Calculated properties

compound; space group; case; expt.; method; remark; result
β-Ga2O3(100); -; 11.9 Å thin film; -; DFT-PBE; doubtful: it includes the strain energy of another functional's geometry; specific surface energy 0.49 J/m²
cubic SrTiO3; Pm-3m; -; a = 3.905 Å (perovskite, 298 K); DFT-PBE; -; a-axis lattice constant 3.936 angstrom
CaCu5; P6/mmm; -; -; DFT-PBE; -; theoretical energy band gap 0.00 eV
Th2Cu; I4/mcm; (101) surface, 6.7 Å film; -; PET-OMat-S (machine-learned potential); -; specific surface energy 1.06 J/m²
Sc2O3(0001); R-3c; 4.7 Å thin film; -; SevenNet-l3i5 (machine-learned potential); -; specific surface energy 1.30 J/m²
Ti2CN(11-20); R-3m; 6.1 Å thin film; -; WC; doubtful: it includes the strain energy of another functional's geometry; specific surface energy 3.54 J/m²
rock salt KCl(110); -; 15.8 Å thin film; bulk KCl (NaCl structure, Fm-3m): band gap 8.5 eV (approximate value); DFT-HSE06; -; theoretical minimum direct energy gap 5.548 eV
YScN2; P4/mmm; -; -; PET-OMat-S (machine-learned potential); without LO-TO splitting; top zone-centre optical mode 507 cm⁻¹